Relaxed structures from a DFT study of these cases:
- a 2-atom Zn cluster on Ru(0001), with a quarter layer of O in hcp hollows (2×2)
- a single Zn adatom on Ru(0001), with a quarter layer of O in hcp hollows (2×2)
- a 3-atom Zn cluster on Ru(0001), with a quarter layer of O in hcp hollows (2×2)
- a 4-atom Zn cluster on Ru(0001), with a quarter layer of O in hcp hollows (2×2)
- a 5-atom Zn cluster on Ru(0001), with a quarter layer of O in hcp hollows (2×2)
- a 6-atom Zn cluster on Ru(0001), with a quarter layer of O in hcp hollows (2×2)

They can include metastable forms and reference structures, such as a clean host or a free molecule. Learned potentials proposed many of the starting structures, and made any amorphous part.

A slab (O4Ru64Zn), relaxed in r2SCAN+rVV10 with the first 32 atoms held:
69
Lattice="10.788 0 0 -5.394 9.3427 0 0 0 26" pbc="T T F"
Ru -0.004 1.56 2
Ru 2.693 1.56 2
Ru 5.39 1.56 2
Ru 8.087 1.56 2
Ru -1.353 3.896 2
Ru 1.344 3.896 2
Ru 4.041 3.896 2
Ru 6.738 3.896 2
Ru -2.701 6.231 2
Ru -0.004 6.231 2
Ru 2.693 6.231 2
Ru 5.39 6.231 2
Ru -4.05 8.567 2
Ru -1.353 8.567 2
Ru 1.344 8.567 2
Ru 4.041 8.567 2
Ru 1.344 0.781 4.126
Ru 4.041 0.781 4.126
Ru 6.738 0.781 4.126
Ru 9.435 0.781 4.126
Ru -0.004 3.117 4.126
Ru 2.693 3.117 4.126
Ru 5.39 3.117 4.126
Ru 8.087 3.117 4.126
Ru -1.353 5.453 4.126
Ru 1.344 5.453 4.126
Ru 4.041 5.453 4.126
Ru 6.738 5.453 4.126
Ru -2.701 7.788 4.126
Ru -0.004 7.788 4.126
Ru 2.693 7.788 4.126
Ru 5.39 7.788 4.126
Ru -0.005 1.559 6.217
Ru 5.391 1.559 6.216
Ru -2.701 6.231 6.226
Ru 2.693 6.229 6.216
Ru 2.693 1.523 6.282
Ru 8.087 1.532 6.267
Ru -1.333 3.907 6.276
Ru 1.314 3.914 6.257
Ru 4.073 3.914 6.258
Ru 6.719 3.908 6.275
Ru -0.004 6.202 6.272
Ru 5.391 6.202 6.272
Ru -4.026 8.578 6.269
Ru -1.376 8.579 6.268
Ru 1.369 8.576 6.268
Ru 4.017 8.576 6.267
Ru 2.693 3.14 8.267
Ru 8.086 3.113 8.274
Ru -0.007 7.787 8.27
Ru 5.392 7.786 8.27
Ru 1.395 0.722 8.391
Ru 3.989 0.721 8.391
Ru 6.825 0.73 8.36
Ru 9.347 0.729 8.36
Ru 0 3.208 8.373
Ru 5.387 3.208 8.373
Ru -1.271 5.405 8.37
Ru 1.262 5.405 8.373
Ru 4.122 5.407 8.372
Ru 6.655 5.404 8.371
Ru -2.701 7.876 8.37
Ru 2.693 7.876 8.362
O -0.067 1.552 9.519
O 5.449 1.552 9.519
O -2.704 6.227 9.498
O 2.691 6.236 9.499
Zn 2.694 1.949 10.419

A slab (O4Ru64Zn), relaxed in r2SCAN+rVV10 with the first 32 atoms held:
69
Lattice="10.788 0 0 -5.394 9.3427 0 0 0 26" pbc="T T F"
Ru -0.004 1.56 2
Ru 2.693 1.56 2
Ru 5.39 1.56 2
Ru 8.087 1.56 2
Ru -1.353 3.896 2
Ru 1.344 3.896 2
Ru 4.041 3.896 2
Ru 6.738 3.896 2
Ru -2.701 6.231 2
Ru -0.004 6.231 2
Ru 2.693 6.231 2
Ru 5.39 6.231 2
Ru -4.05 8.567 2
Ru -1.353 8.567 2
Ru 1.344 8.567 2
Ru 4.041 8.567 2
Ru 1.344 0.781 4.126
Ru 4.041 0.781 4.126
Ru 6.738 0.781 4.126
Ru 9.435 0.781 4.126
Ru -0.004 3.117 4.126
Ru 2.693 3.117 4.126
Ru 5.39 3.117 4.126
Ru 8.087 3.117 4.126
Ru -1.353 5.453 4.126
Ru 1.344 5.453 4.126
Ru 4.041 5.453 4.126
Ru 6.738 5.453 4.126
Ru -2.701 7.788 4.126
Ru -0.004 7.788 4.126
Ru 2.693 7.788 4.126
Ru 5.39 7.788 4.126
Ru -0.007 1.563 6.217
Ru 5.386 1.561 6.226
Ru -2.703 6.233 6.217
Ru 2.692 6.234 6.216
Ru 2.693 1.534 6.268
Ru 8.083 1.538 6.276
Ru -1.33 3.911 6.267
Ru 1.324 3.912 6.267
Ru 4.065 3.911 6.272
Ru 6.718 3.906 6.275
Ru -0.002 6.206 6.268
Ru 5.388 6.196 6.257
Ru -4.019 8.587 6.283
Ru -1.375 8.582 6.267
Ru 1.367 8.583 6.272
Ru 4.01 8.585 6.257
Ru 2.696 3.116 8.269
Ru 8.09 3.119 8.274
Ru -0.005 7.792 8.269
Ru 5.37 7.777 8.269
Ru 3.963 0.738 8.37
Ru 6.817 0.736 8.369
Ru 9.355 0.733 8.372
Ru 1.417 0.769 8.39
Ru -0.005 3.222 8.36
Ru 5.388 3.215 8.37
Ru -1.267 5.404 8.36
Ru 1.265 5.409 8.363
Ru 4.119 5.408 8.372
Ru 6.655 5.411 8.372
Ru -2.677 7.864 8.39
Ru 2.691 7.884 8.372
O -0.032 1.621 9.517
O 5.39 1.564 9.498
O -2.666 6.182 9.518
O 2.683 6.23 9.498
Zn -4.371 8.382 10.415

A slab (O4Ru64Zn), relaxed in RPBE with the first 32 atoms held:
69
Lattice="10.788 0 0 -5.394 9.3427 0 0 0 26" pbc="T T F"
Ru -0.004 1.56 2
Ru 2.693 1.56 2
Ru 5.39 1.56 2
Ru 8.087 1.56 2
Ru -1.353 3.896 2
Ru 1.344 3.896 2
Ru 4.041 3.896 2
Ru 6.738 3.896 2
Ru -2.701 6.231 2
Ru -0.004 6.231 2
Ru 2.693 6.231 2
Ru 5.39 6.231 2
Ru -4.05 8.567 2
Ru -1.353 8.567 2
Ru 1.344 8.567 2
Ru 4.041 8.567 2
Ru 1.344 0.781 4.126
Ru 4.041 0.781 4.126
Ru 6.738 0.781 4.126
Ru 9.435 0.781 4.126
Ru -0.004 3.117 4.126
Ru 2.693 3.117 4.126
Ru 5.39 3.117 4.126
Ru 8.087 3.117 4.126
Ru -1.353 5.453 4.126
Ru 1.344 5.453 4.126
Ru 4.041 5.453 4.126
Ru 6.738 5.453 4.126
Ru -2.701 7.788 4.126
Ru -0.004 7.788 4.126
Ru 2.693 7.788 4.126
Ru 5.39 7.788 4.126
Ru 2.693 1.528 6.331
Ru 8.087 1.537 6.318
Ru -0.005 1.559 6.258
Ru 5.39 1.559 6.258
Ru -1.335 3.906 6.329
Ru 1.32 3.91 6.314
Ru 4.066 3.91 6.314
Ru 6.721 3.906 6.329
Ru -2.701 6.232 6.265
Ru -0.004 6.206 6.327
Ru 2.693 6.23 6.258
Ru 5.39 6.206 6.327
Ru -4.03 8.578 6.325
Ru -1.372 8.578 6.325
Ru 1.364 8.575 6.319
Ru 4.021 8.575 6.319
Ru 2.693 3.129 8.369
Ru 8.087 3.114 8.365
Ru -0.006 7.786 8.363
Ru 5.392 7.786 8.363
Ru 1.395 0.729 8.487
Ru 3.991 0.729 8.487
Ru 6.817 0.735 8.457
Ru 9.357 0.735 8.457
Ru -0.005 3.197 8.469
Ru 5.39 3.197 8.469
Ru -1.279 5.41 8.47
Ru 1.271 5.413 8.471
Ru 4.115 5.413 8.471
Ru 6.665 5.41 8.469
Ru -2.701 7.867 8.47
Ru 2.693 7.869 8.46
O -0.065 1.548 9.671
O 5.45 1.548 9.671
O -2.701 6.228 9.655
O 2.693 6.243 9.652
Zn 2.692 2.099 10.676

A slab (O4Ru64Zn), relaxed in PBEsol with the first 32 atoms held:
69
Lattice="10.788 0 0 -5.394 9.3427 0 0 0 26" pbc="T T F"
Ru -0.004 1.56 2
Ru 2.693 1.56 2
Ru 5.39 1.56 2
Ru 8.087 1.56 2
Ru -1.353 3.896 2
Ru 1.344 3.896 2
Ru 4.041 3.896 2
Ru 6.738 3.896 2
Ru -2.701 6.231 2
Ru -0.004 6.231 2
Ru 2.693 6.231 2
Ru 5.39 6.231 2
Ru -4.05 8.567 2
Ru -1.353 8.567 2
Ru 1.344 8.567 2
Ru 4.041 8.567 2
Ru 1.344 0.781 4.126
Ru 4.041 0.781 4.126
Ru 6.738 0.781 4.126
Ru 9.435 0.781 4.126
Ru -0.004 3.117 4.126
Ru 2.693 3.117 4.126
Ru 5.39 3.117 4.126
Ru 8.087 3.117 4.126
Ru -1.353 5.453 4.126
Ru 1.344 5.453 4.126
Ru 4.041 5.453 4.126
Ru 6.738 5.453 4.126
Ru -2.701 7.788 4.126
Ru -0.004 7.788 4.126
Ru 2.693 7.788 4.126
Ru 5.39 7.788 4.126
Ru -0.005 1.559 6.213
Ru 5.391 1.559 6.213
Ru 1.315 3.913 6.248
Ru 4.071 3.913 6.248
Ru -2.701 6.231 6.222
Ru 2.693 6.229 6.213
Ru 2.693 1.525 6.273
Ru 8.087 1.534 6.258
Ru -1.335 3.906 6.267
Ru 6.721 3.907 6.266
Ru -0.004 6.205 6.263
Ru 5.391 6.205 6.263
Ru -4.028 8.577 6.26
Ru -1.374 8.578 6.258
Ru 1.367 8.575 6.258
Ru 4.019 8.575 6.257
Ru 6.821 0.732 8.345
Ru 9.351 0.731 8.345
Ru 2.693 3.14 8.257
Ru 8.086 3.113 8.264
Ru -0.007 7.787 8.259
Ru 5.392 7.786 8.259
Ru 2.693 7.871 8.347
Ru 1.391 0.725 8.376
Ru 3.993 0.724 8.376
Ru 0 3.203 8.358
Ru 5.387 3.203 8.358
Ru -1.276 5.407 8.355
Ru 1.267 5.408 8.358
Ru 4.118 5.409 8.357
Ru 6.659 5.406 8.355
Ru -2.701 7.871 8.355
O -0.067 1.552 9.5
O 5.449 1.552 9.501
O -2.704 6.227 9.48
O 2.691 6.236 9.481
Zn 2.694 1.949 10.401

A slab (O4Ru64Zn2), relaxed in r2SCAN+rVV10 with the first 32 atoms held:
70
Lattice="10.788 0 0 -5.394 9.3427 0 0 0 26" pbc="T T F"
Ru -0.004 1.56 2
Ru 2.693 1.56 2
Ru 5.39 1.56 2
Ru 8.087 1.56 2
Ru -1.353 3.896 2
Ru 1.344 3.896 2
Ru 4.041 3.896 2
Ru 6.738 3.896 2
Ru -2.701 6.231 2
Ru -0.004 6.231 2
Ru 2.693 6.231 2
Ru 5.39 6.231 2
Ru -4.05 8.567 2
Ru -1.353 8.567 2
Ru 1.344 8.567 2
Ru 4.041 8.567 2
Ru 1.344 0.781 4.126
Ru 4.041 0.781 4.126
Ru 6.738 0.781 4.126
Ru 9.435 0.781 4.126
Ru -0.004 3.117 4.126
Ru 2.693 3.117 4.126
Ru 5.39 3.117 4.126
Ru 8.087 3.117 4.126
Ru -1.353 5.453 4.126
Ru 1.344 5.453 4.126
Ru 4.041 5.453 4.126
Ru 6.738 5.453 4.126
Ru -2.701 7.788 4.126
Ru -0.004 7.788 4.126
Ru 2.693 7.788 4.126
Ru 5.39 7.788 4.126
Ru -0.005 1.561 6.237
Ru 5.389 1.561 6.219
Ru -2.7 6.231 6.217
Ru 2.69 6.231 6.217
Ru 2.689 1.533 6.263
Ru 8.09 1.533 6.263
Ru -1.327 3.909 6.269
Ru 1.318 3.91 6.269
Ru 4.063 3.911 6.261
Ru 6.716 3.912 6.26
Ru -0.004 6.2 6.261
Ru 5.39 6.207 6.262
Ru -4.023 8.58 6.259
Ru -1.386 8.582 6.27
Ru 1.377 8.582 6.271
Ru 4.014 8.58 6.259
Ru 2.692 3.117 8.263
Ru 8.087 3.117 8.263
Ru -0.004 7.768 8.306
Ru 5.39 7.793 8.261
Ru 1.417 0.738 8.369
Ru 9.362 0.739 8.369
Ru 3.97 0.779 8.376
Ru 6.81 0.778 8.376
Ru -0.004 3.213 8.373
Ru 5.39 3.22 8.359
Ru -1.275 5.406 8.37
Ru 1.267 5.406 8.37
Ru 4.124 5.404 8.36
Ru 6.656 5.405 8.36
Ru -2.732 7.847 8.398
Ru 2.724 7.848 8.398
O -0.004 1.561 9.5
O 5.39 1.647 9.537
O -2.733 6.164 9.534
O 2.724 6.164 9.534
Zn 1.26 8.447 10.414
Zn -1.27 8.45 10.414

A slab (O4Ru64Zn2), relaxed in r2SCAN+rVV10 with the first 32 atoms held:
70
Lattice="10.788 0 0 -5.394 9.3427 0 0 0 26" pbc="T T F"
Ru -0.004 1.56 2
Ru 2.693 1.56 2
Ru 5.39 1.56 2
Ru 8.087 1.56 2
Ru -1.353 3.896 2
Ru 1.344 3.896 2
Ru 4.041 3.896 2
Ru 6.738 3.896 2
Ru -2.701 6.231 2
Ru -0.004 6.231 2
Ru 2.693 6.231 2
Ru 5.39 6.231 2
Ru -4.05 8.567 2
Ru -1.353 8.567 2
Ru 1.344 8.567 2
Ru 4.041 8.567 2
Ru 1.344 0.781 4.126
Ru 4.041 0.781 4.126
Ru 6.738 0.781 4.126
Ru 9.435 0.781 4.126
Ru -0.004 3.117 4.126
Ru 2.693 3.117 4.126
Ru 5.39 3.117 4.126
Ru 8.087 3.117 4.126
Ru -1.353 5.453 4.126
Ru 1.344 5.453 4.126
Ru 4.041 5.453 4.126
Ru 6.738 5.453 4.126
Ru -2.701 7.788 4.126
Ru -0.004 7.788 4.126
Ru 2.693 7.788 4.126
Ru 5.39 7.788 4.126
Ru -0.003 1.559 6.219
Ru 5.389 1.558 6.223
Ru -2.7 6.233 6.223
Ru 2.693 6.231 6.232
Ru 2.689 1.534 6.262
Ru 8.086 1.52 6.253
Ru -1.319 3.916 6.253
Ru 1.321 3.911 6.255
Ru 4.067 3.908 6.261
Ru 6.702 3.917 6.263
Ru -0.002 6.204 6.273
Ru 5.392 6.203 6.261
Ru -4.029 8.583 6.262
Ru -1.378 8.582 6.267
Ru 1.369 8.578 6.273
Ru 4.017 8.579 6.255
Ru 2.689 3.118 8.259
Ru 8.103 3.108 8.274
Ru -0.004 7.788 8.269
Ru 5.388 7.791 8.259
Ru 1.409 0.744 8.376
Ru 3.949 0.732 8.366
Ru 6.815 0.724 8.372
Ru 9.376 0.723 8.368
Ru 0.016 3.198 8.368
Ru 5.364 3.181 8.397
Ru -1.265 5.414 8.372
Ru 1.265 5.403 8.37
Ru 4.112 5.412 8.365
Ru 6.67 5.442 8.398
Ru -2.704 7.893 8.366
Ru 2.696 7.882 8.37
O 5.359 1.488 9.518
O 2.686 6.235 9.497
O -2.654 6.294 9.518
O 0.007 1.554 9.666
Zn 9.14 2.494 10.446
Zn 6.925 3.789 10.398

A slab (O4Ru64Zn2), relaxed in r2SCAN+rVV10 with the first 32 atoms held:
70
Lattice="10.788 0 0 -5.394 9.3427 0 0 0 26" pbc="T T F"
Ru -0.004 1.56 2
Ru 2.693 1.56 2
Ru 5.39 1.56 2
Ru 8.087 1.56 2
Ru -1.353 3.896 2
Ru 1.344 3.896 2
Ru 4.041 3.896 2
Ru 6.738 3.896 2
Ru -2.701 6.231 2
Ru -0.004 6.231 2
Ru 2.693 6.231 2
Ru 5.39 6.231 2
Ru -4.05 8.567 2
Ru -1.353 8.567 2
Ru 1.344 8.567 2
Ru 4.041 8.567 2
Ru 1.344 0.781 4.126
Ru 4.041 0.781 4.126
Ru 6.738 0.781 4.126
Ru 9.435 0.781 4.126
Ru -0.004 3.117 4.126
Ru 2.693 3.117 4.126
Ru 5.39 3.117 4.126
Ru 8.087 3.117 4.126
Ru -1.353 5.453 4.126
Ru 1.344 5.453 4.126
Ru 4.041 5.453 4.126
Ru 6.738 5.453 4.126
Ru -2.701 7.788 4.126
Ru -0.004 7.788 4.126
Ru 2.693 7.788 4.126
Ru 5.39 7.788 4.126
Ru -0.007 1.562 6.217
Ru 5.386 1.562 6.217
Ru -2.704 6.233 6.22
Ru 2.69 6.233 6.217
Ru 2.691 1.534 6.271
Ru 8.085 1.535 6.258
Ru -1.331 3.914 6.268
Ru 1.321 3.909 6.27
Ru 4.063 3.91 6.271
Ru 6.714 3.913 6.268
Ru -0.009 6.203 6.269
Ru 5.391 6.204 6.269
Ru -4.025 8.58 6.269
Ru -1.38 8.579 6.268
Ru 1.365 8.581 6.259
Ru 4.019 8.579 6.259
Ru 2.692 3.117 8.272
Ru 8.086 3.11 8.272
Ru 0.001 7.793 8.273
Ru 5.382 7.793 8.273
Ru 1.423 0.734 8.37
Ru 3.957 0.733 8.37
Ru 6.769 0.764 8.374
Ru 9.397 0.762 8.377
Ru -0.008 3.214 8.37
Ru 5.39 3.214 8.37
Ru -1.278 5.409 8.368
Ru 1.258 5.407 8.37
Ru 4.121 5.408 8.369
Ru 6.658 5.408 8.369
Ru 2.691 7.833 8.382
Ru -2.703 7.881 8.369
O 0.052 1.597 9.527
O 5.328 1.595 9.528
O -2.704 6.233 9.506
O 2.689 6.162 9.526
Zn 8.082 0.009 10.413
Zn 7.957 0.282 12.828

A slab (O4Ru64Zn2), relaxed in r2SCAN+rVV10 with the first 32 atoms held:
70
Lattice="10.788 0 0 -5.394 9.3427 0 0 0 26" pbc="T T F"
Ru -0.004 1.56 2
Ru 2.693 1.56 2
Ru 5.39 1.56 2
Ru 8.087 1.56 2
Ru -1.353 3.896 2
Ru 1.344 3.896 2
Ru 4.041 3.896 2
Ru 6.738 3.896 2
Ru -2.701 6.231 2
Ru -0.004 6.231 2
Ru 2.693 6.231 2
Ru 5.39 6.231 2
Ru -4.05 8.567 2
Ru -1.353 8.567 2
Ru 1.344 8.567 2
Ru 4.041 8.567 2
Ru 1.344 0.781 4.126
Ru 4.041 0.781 4.126
Ru 6.738 0.781 4.126
Ru 9.435 0.781 4.126
Ru -0.004 3.117 4.126
Ru 2.693 3.117 4.126
Ru 5.39 3.117 4.126
Ru 8.087 3.117 4.126
Ru -1.353 5.453 4.126
Ru 1.344 5.453 4.126
Ru 4.041 5.453 4.126
Ru 6.738 5.453 4.126
Ru -2.701 7.788 4.126
Ru -0.004 7.788 4.126
Ru 2.693 7.788 4.126
Ru 5.39 7.788 4.126
Ru -0.005 1.561 6.216
Ru 5.385 1.561 6.217
Ru -2.705 6.231 6.217
Ru 2.689 6.233 6.227
Ru 2.69 1.533 6.268
Ru 8.084 1.526 6.281
Ru -1.323 3.914 6.253
Ru 1.326 3.908 6.274
Ru 4.057 3.909 6.274
Ru 6.706 3.913 6.252
Ru -0.006 6.203 6.271
Ru 5.387 6.203 6.27
Ru -4.026 8.578 6.268
Ru -1.378 8.577 6.267
Ru 1.367 8.579 6.266
Ru 4.017 8.577 6.263
Ru 2.692 3.113 8.275
Ru 8.086 3.141 8.264
Ru -0.001 7.787 8.269
Ru 5.386 7.788 8.268
Ru 1.428 0.732 8.363
Ru 3.952 0.73 8.363
Ru 6.783 0.729 8.392
Ru 9.388 0.726 8.387
Ru -0.013 3.207 8.375
Ru 5.394 3.208 8.374
Ru -1.277 5.405 8.372
Ru 1.258 5.406 8.37
Ru 4.121 5.408 8.37
Ru 6.656 5.404 8.373
Ru -2.703 7.879 8.365
Ru 2.691 7.879 8.371
O 0.055 1.553 9.53
O 5.322 1.553 9.527
O -2.704 6.238 9.502
O 2.689 6.23 9.499
Zn 8.099 1.875 10.384
Zn 8.409 2.013 12.816

A slab (O4Ru64Zn2), relaxed in RPBE with the first 32 atoms held:
70
Lattice="10.788 0 0 -5.394 9.3427 0 0 0 26" pbc="T T F"
Ru -0.004 1.56 2
Ru 2.693 1.56 2
Ru 5.39 1.56 2
Ru 8.087 1.56 2
Ru -1.353 3.896 2
Ru 1.344 3.896 2
Ru 4.041 3.896 2
Ru 6.738 3.896 2
Ru -2.701 6.231 2
Ru -0.004 6.231 2
Ru 2.693 6.231 2
Ru 5.39 6.231 2
Ru -4.05 8.567 2
Ru -1.353 8.567 2
Ru 1.344 8.567 2
Ru 4.041 8.567 2
Ru 1.344 0.781 4.126
Ru 4.041 0.781 4.126
Ru 6.738 0.781 4.126
Ru 9.435 0.781 4.126
Ru -0.004 3.117 4.126
Ru 2.693 3.117 4.126
Ru 5.39 3.117 4.126
Ru 8.087 3.117 4.126
Ru -1.353 5.453 4.126
Ru 1.344 5.453 4.126
Ru 4.041 5.453 4.126
Ru 6.738 5.453 4.126
Ru -2.701 7.788 4.126
Ru -0.004 7.788 4.126
Ru 2.693 7.788 4.126
Ru 5.39 7.788 4.126
Ru 2.69 1.536 6.314
Ru 8.089 1.536 6.314
Ru -0.004 1.559 6.276
Ru 5.39 1.56 6.26
Ru -1.33 3.908 6.32
Ru 1.322 3.908 6.32
Ru 4.059 3.908 6.308
Ru 6.72 3.908 6.308
Ru -2.7 6.231 6.259
Ru -0.004 6.212 6.318
Ru 2.691 6.231 6.259
Ru 5.39 6.211 6.31
Ru -4.026 8.577 6.314
Ru -1.377 8.577 6.327
Ru 1.369 8.577 6.327
Ru 4.018 8.577 6.314
Ru 2.692 3.117 8.352
Ru 8.087 3.117 8.352
Ru -0.004 7.776 8.415
Ru 5.39 7.791 8.353
Ru 1.409 0.743 8.465
Ru 9.371 0.743 8.465
Ru 3.98 0.782 8.473
Ru 6.8 0.782 8.473
Ru -0.004 3.2 8.47
Ru 5.39 3.207 8.451
Ru -1.283 5.409 8.466
Ru 1.275 5.409 8.466
Ru 4.116 5.407 8.452
Ru 6.664 5.408 8.452
Ru -2.728 7.838 8.506
Ru 2.72 7.838 8.506
O -0.004 1.56 9.655
O 5.39 1.659 9.693
O -2.74 6.149 9.685
O 2.731 6.149 9.685
Zn -1.291 8.464 10.623
Zn 1.282 8.463 10.624

A slab (O4Ru64Zn2), relaxed in PBEsol with the first 32 atoms held:
70
Lattice="10.788 0 0 -5.394 9.3427 0 0 0 26" pbc="T T F"
Ru -0.004 1.56 2
Ru 2.693 1.56 2
Ru 5.39 1.56 2
Ru 8.087 1.56 2
Ru -1.353 3.896 2
Ru 1.344 3.896 2
Ru 4.041 3.896 2
Ru 6.738 3.896 2
Ru -2.701 6.231 2
Ru -0.004 6.231 2
Ru 2.693 6.231 2
Ru 5.39 6.231 2
Ru -4.05 8.567 2
Ru -1.353 8.567 2
Ru 1.344 8.567 2
Ru 4.041 8.567 2
Ru 1.344 0.781 4.126
Ru 4.041 0.781 4.126
Ru 6.738 0.781 4.126
Ru 9.435 0.781 4.126
Ru -0.004 3.117 4.126
Ru 2.693 3.117 4.126
Ru 5.39 3.117 4.126
Ru 8.087 3.117 4.126
Ru -1.353 5.453 4.126
Ru 1.344 5.453 4.126
Ru 4.041 5.453 4.126
Ru 6.738 5.453 4.126
Ru -2.701 7.788 4.126
Ru -0.004 7.788 4.126
Ru 2.693 7.788 4.126
Ru 5.39 7.788 4.126
Ru -0.005 1.561 6.233
Ru 5.389 1.561 6.215
Ru -2.7 6.231 6.213
Ru 2.69 6.231 6.213
Ru 4.016 8.579 6.249
Ru 2.689 1.536 6.254
Ru 8.09 1.535 6.254
Ru -1.329 3.908 6.26
Ru 1.32 3.909 6.26
Ru 4.061 3.91 6.251
Ru 6.718 3.91 6.251
Ru -0.004 6.202 6.252
Ru 5.39 6.209 6.253
Ru -4.025 8.579 6.25
Ru -1.384 8.581 6.261
Ru 1.375 8.581 6.262
Ru 2.692 3.117 8.253
Ru 8.087 3.117 8.253
Ru 5.39 3.215 8.344
Ru 4.12 5.407 8.345
Ru 6.66 5.407 8.345
Ru -0.004 7.768 8.295
Ru 5.39 7.793 8.251
Ru 1.413 0.741 8.354
Ru 9.367 0.741 8.354
Ru 3.974 0.781 8.361
Ru 6.806 0.781 8.361
Ru -0.004 3.208 8.358
Ru -1.28 5.408 8.355
Ru 1.271 5.409 8.355
Ru -2.732 7.842 8.383
Ru 2.724 7.843 8.383
O -0.004 1.561 9.482
O 5.39 1.647 9.518
O -2.733 6.164 9.515
O 2.724 6.164 9.515
Zn 1.26 8.447 10.396
Zn -1.27 8.45 10.395

A slab (O4Ru64Zn2), relaxed in RPBE with the first 32 atoms held:
70
Lattice="10.788 0 0 -5.394 9.3427 0 0 0 26" pbc="T T F"
Ru -0.004 1.56 2
Ru 2.693 1.56 2
Ru 5.39 1.56 2
Ru 8.087 1.56 2
Ru -1.353 3.896 2
Ru 1.344 3.896 2
Ru 4.041 3.896 2
Ru 6.738 3.896 2
Ru -2.701 6.231 2
Ru -0.004 6.231 2
Ru 2.693 6.231 2
Ru 5.39 6.231 2
Ru -4.05 8.567 2
Ru -1.353 8.567 2
Ru 1.344 8.567 2
Ru 4.041 8.567 2
Ru 1.344 0.781 4.126
Ru 4.041 0.781 4.126
Ru 6.738 0.781 4.126
Ru 9.435 0.781 4.126
Ru -0.004 3.117 4.126
Ru 2.693 3.117 4.126
Ru 5.39 3.117 4.126
Ru 8.087 3.117 4.126
Ru -1.353 5.453 4.126
Ru 1.344 5.453 4.126
Ru 4.041 5.453 4.126
Ru 6.738 5.453 4.126
Ru -2.701 7.788 4.126
Ru -0.004 7.788 4.126
Ru 2.693 7.788 4.126
Ru 5.39 7.788 4.126
Ru 2.694 1.538 6.321
Ru 8.089 1.539 6.31
Ru -0.006 1.557 6.262
Ru 5.395 1.556 6.262
Ru -1.332 3.908 6.319
Ru 1.326 3.906 6.321
Ru 4.061 3.905 6.321
Ru 6.719 3.908 6.319
Ru -2.7 6.23 6.261
Ru -0.004 6.208 6.319
Ru 2.695 6.234 6.262
Ru 5.393 6.207 6.319
Ru -4.028 8.576 6.319
Ru -1.373 8.577 6.319
Ru 1.363 8.575 6.311
Ru 4.024 8.577 6.311
Ru 2.693 3.117 8.36
Ru 8.087 3.113 8.363
Ru 0 7.79 8.364
Ru 5.388 7.79 8.364
Ru 1.419 0.738 8.467
Ru 3.97 0.738 8.467
Ru 6.769 0.764 8.48
Ru 9.408 0.764 8.481
Ru -0.003 3.201 8.467
Ru 5.391 3.201 8.467
Ru -1.28 5.411 8.465
Ru 1.272 5.41 8.467
Ru 4.117 5.41 8.467
Ru 6.669 5.411 8.466
Ru 2.694 7.822 8.483
Ru -2.7 7.869 8.466
O 0.061 1.595 9.682
O 5.329 1.595 9.683
O -2.699 6.23 9.658
O 2.695 6.158 9.682
Zn 8.088 0.003 10.615
Zn 8.056 0.047 13.187

A slab (O4Ru64Zn2), relaxed in PBEsol with the first 32 atoms held:
70
Lattice="10.788 0 0 -5.394 9.3427 0 0 0 26" pbc="T T F"
Ru -0.004 1.56 2
Ru 2.693 1.56 2
Ru 5.39 1.56 2
Ru 8.087 1.56 2
Ru -1.353 3.896 2
Ru 1.344 3.896 2
Ru 4.041 3.896 2
Ru 6.738 3.896 2
Ru -2.701 6.231 2
Ru -0.004 6.231 2
Ru 2.693 6.231 2
Ru 5.39 6.231 2
Ru -4.05 8.567 2
Ru -1.353 8.567 2
Ru 1.344 8.567 2
Ru 4.041 8.567 2
Ru 1.344 0.781 4.126
Ru 4.041 0.781 4.126
Ru 6.738 0.781 4.126
Ru 9.435 0.781 4.126
Ru -0.004 3.117 4.126
Ru 2.693 3.117 4.126
Ru 5.39 3.117 4.126
Ru 8.087 3.117 4.126
Ru -1.353 5.453 4.126
Ru 1.344 5.453 4.126
Ru 4.041 5.453 4.126
Ru 6.738 5.453 4.126
Ru -2.701 7.788 4.126
Ru -0.004 7.788 4.126
Ru 2.693 7.788 4.126
Ru 5.39 7.788 4.126
Ru 8.085 1.537 6.249
Ru -0.007 1.562 6.213
Ru 5.386 1.562 6.213
Ru -2.704 6.233 6.216
Ru 2.69 6.233 6.213
Ru 1.364 8.58 6.25
Ru 4.021 8.578 6.249
Ru 2.691 1.536 6.262
Ru -1.333 3.913 6.259
Ru 1.323 3.908 6.261
Ru 4.061 3.909 6.262
Ru 6.716 3.912 6.258
Ru -0.009 6.206 6.259
Ru 5.391 6.206 6.26
Ru -4.027 8.579 6.259
Ru -1.378 8.578 6.259
Ru 2.692 3.117 8.262
Ru 8.086 3.11 8.262
Ru 0.001 7.793 8.263
Ru 5.382 7.793 8.263
Ru 1.418 0.737 8.355
Ru 3.962 0.735 8.355
Ru 6.764 0.766 8.359
Ru 9.402 0.764 8.362
Ru -0.008 3.209 8.355
Ru 5.39 3.209 8.355
Ru -1.282 5.412 8.353
Ru 1.263 5.409 8.355
Ru 4.117 5.411 8.354
Ru 6.662 5.41 8.354
Ru 2.691 7.828 8.366
Ru -2.703 7.876 8.354
O 0.052 1.597 9.509
O 5.328 1.595 9.51
O -2.704 6.233 9.488
O 2.689 6.162 9.507
Zn 8.082 0.009 10.395
Zn 7.957 0.282 12.809
